First-principles data

When a (100)-oriented YRh2B2C surface [I4/mmm] (3.7-Å-thick slab) is calculated with HSEsol, the calculated electronic band gap is 0.00 eV.